Calculated properties

* ScZr$_2$HgN (space group P4/mmm): PET-OMat-S (machine-learned potential) bulk modulus B 133 GPa
* Na$_2$Li$_2$SrP$_2$ (space group R-3m): SG4 bulk modulus B 37 GPa
* FeCo$_3$Mn$_4$ (space group Im-3m): PET-OMat-S (machine-learned potential) bulk modulus B 153 GPa
* Mg$_3$HgZn$_2$Te$_6$ (space group P3m1): PET-OMat-S+D3(BJ) (machine-learned potential) bulk modulus B 40 GPa
* CaAl$_3$Ge (space group Cm): PET-OMat-S (machine-learned potential) (remark: doubtful) bulk modulus B 56 GPa
* ScInAl$_2$N$_4$ (space group R3m): PET-OMat-S (machine-learned potential) bulk modulus B 208 GPa
* KCdSbI$_5$Br (space group P1): PET-MAD-S 1.6+D3(BJ) (machine-learned potential) bulk modulus B 12 GPa
* Nb$_6$Mo$_4$CoRu (space group I4/mmm): PET-OMat-S (machine-learned potential) bulk modulus B 208 GPa
* Mg$_3$NBi (space group Pm-3m): PET-OMAD-S (machine-learned potential) bulk modulus B 76 GPa
* GeSi7C8 (space group P-4m2): PBEsol bulk modulus B 217 GPa
* Zr2NbIr (space group Ama2): PBEsol bulk modulus B 177 GPa
* ScNi$_4$Ga (space group Cmmm): HSE06 bulk modulus B 159 GPa
* Rh6Cu3Sn2Si (space group Immm): PBEsol bulk modulus B 217 GPa
* TaTiZn4 (space group Pmmm): SevenNet-l3i5 (machine-learned potential) bulk modulus B 138 GPa
* TiNiSb (space group P4/nmm): HSE06 bulk modulus B 138 GPa
* TiNiCuSi$_2$ (space group I-4m2): HSE06 bulk modulus B 168 GPa
* Sn2Pb5Si (space group P3m1): PBEsol bulk modulus B 35 GPa
* SnSi5 (space group C2/m): PBEsol bulk modulus B 81 GPa
* CaPtWO$_6$ (space group P312): PET-OMAD-S (machine-learned potential) bulk modulus B 102 GPa
* Zn$_4$S$_2$SeTe (space group Pm): Stillinger-Weber (force field) bulk modulus B 86 GPa
* In$_3$GaSbPAs$_2$ (space group Cm): PBEsol bulk modulus B 56 GPa
* CdBeZn$_2$S$_4$ (space group R3m): PET-OMat-S (machine-learned potential) bulk modulus B 67 GPa
* Hg$_3$SSe$_2$ (space group P31m): Stillinger-Weber (force field) bulk modulus B 57 GPa
* LaYGa2 (space group P4/mmm): PET-OMat-S (machine-learned potential) bulk modulus B 58 GPa